Calculated properties

When Sr2MgRh4As3 in P-4m2 is calculated with r²SCAN, the Rh–As nearest-neighbor distance is 2.43 Å, the Mg–Rh nearest-neighbor distance is 2.57 Å and the Sr–Rh nearest-neighbor distance is 3.20 Å.